{"formula": "InGaZnO4 (amorphous, quench rate = 270 K/ps)", "case": "O atom (bonded to 2 In and 1 Ga; to 3 In and 1 Ga without the defect; 3.66 Å from the defect) at interstitial H (charge +1; as a hydroxyl; nearest metals Ga at 2.4 Å, Ga at 2.6 Å, In at 2.7 Å, In at 2.8 Å and Ga at 2.9 Å)", "xc": "LAK on r2SCAN geometries", "remark": "such values missed their lab check; a learned potential made the glass", "¹⁷O quadrupole coupling C_Q (eQV_zz/h) [MHz]": 3.12}
{"formula": "amorphous In-Ga-Zn-O (In:Ga:Zn = 2:1:2)", "case": "O atom (bonded to 2 In and 2 Zn; 2.86 Å from the defect) at interstitial H (charge +1; as a hydroxyl; nearest metals In at 2.5 Å, Ga at 2.7 Å, In at 2.7 Å, In at 2.9 Å and Ga at 2.9 Å)", "xc": "r2SCAN meta-GGA", "remark": "such values missed their lab check; a learned potential made the glass", "¹⁷O quadrupole coupling C_Q (eQV_zz/h) [MHz]": -2.72, "asymmetry parameter of the nuclear quadrupole interaction": 0.84}
{"formula": "amorphous In-Ga-Zn-O (In:Ga:Zn = 1:1:4)", "case": "O atom (bonded to 1 In and 3 Zn at 1.94 to 2.14 Å), defect-free, quenched sample 4", "xc": "r2SCAN with semicore states", "remark": "such values missed their lab check; a learned potential made the glass", "¹⁷O quadrupole coupling C_Q (eQV_zz/h) [MHz]": 3.03}
{"formula": "amorphous In-Ga-Zn-O (In:Ga:Zn = 2:1:1)", "case": "O atom (bonded to 2 In and 1 Ga; 2.26 Å from the defect) at an O vacancy holding two H (charge +2; as one H on metal and a hydroxyl; the missing O was bonded to 4 In; nearest metals In at 2.0 Å, In at 2.3 Å, In at 2.4 Å, In at 2.7 Å and In at 3.6 Å)", "xc": "r2SCAN meta-GGA", "remark": "such values missed their lab check; a learned potential made the glass", "¹⁷O quadrupole coupling C_Q (eQV_zz/h) [MHz]": 4.85, "asymmetry parameter of the nuclear quadrupole interaction": 0.38}
{"formula": "amorphous InZnO_x (In/Zn = 5/1)", "case": "O atom (bonded to 4 In; to 3 In without the defect; 2.33 Å from the defect) at an O vacancy holding one H (charge -1; as H on metal; the missing O was bonded to 3 In; nearest metals In at 1.9 Å, In at 2.0 Å, In at 2.4 Å, In at 2.7 Å and Zn at 4.0 Å)", "xc": "r2SCAN meta-GGA", "remark": "such values missed their lab check; a learned potential made the glass; the structure isn't a minimum in HSE06; it may ionize in a larger cell; metals trap two of the electrons, and in HSE06 such forms are almost never as stable as charge +1; the sign means little, as η is near 1", "¹⁷O quadrupole coupling C_Q (eQV_zz/h) [MHz]": 2.63, "asymmetry parameter of the nuclear quadrupole interaction": 0.91}
{"formula": "amorphous InZnO_x (In/Zn = 1/1)", "case": "O atom (bonded to 2 In and 2 Zn at 1.94 to 2.14 Å), defect-free, quenched sample 1", "xc": "LAK on r2SCAN geometries", "remark": "such values missed their lab check; a learned potential made the glass", "¹⁷O quadrupole coupling C_Q (eQV_zz/h) [MHz]": 2.63}
{"formula": "amorphous In-Ga-Zn-O (In:Ga:Zn = 2:2:1)", "case": "O atom (neighbours Ga at 1.92 Å (which has 4 O), In at 2.15 Å (6 O), In at 2.36 Å (6 O), In at 2.39 Å (6 O); 2.35 Å from the defect) at interstitial H (charge -1; as H on metal; nearest metals Ga at 1.5 Å, Ga at 2.5 Å, In at 2.6 Å, In at 3.0 Å and In at 3.1 Å)", "xc": "r2SCAN meta-GGA", "remark": "such values missed their lab check; a learned potential made the glass; usually not the lowest form at this charge; includes a lasting rearrangement of the glass", "¹⁷O quadrupole coupling C_Q (eQV_zz/h) [MHz]": 3.14, "asymmetry parameter of the nuclear quadrupole interaction": 0.73}
{"formula": "amorphous Ga2O3", "case": "O atom (neighbours Ga at 1.84 Å (which has 4 O), Ga at 1.85 Å (4 O), Ga at 1.88 Å (4 O); 3.72 Å from the defect) at an O vacancy holding one H (charge +1; as H on metal; the missing O was bonded to 3 Ga; nearest metals Ga at 1.7 Å, Ga at 1.9 Å, Ga at 2.1 Å, Ga at 3.3 Å and Ga at 3.4 Å)", "xc": "HSE06 on r2SCAN geometries", "remark": "such values missed their lab check; a learned potential made the glass", "¹⁷O quadrupole coupling C_Q (eQV_zz/h) [MHz]": 6.52, "asymmetry parameter of the nuclear quadrupole interaction": 0.23}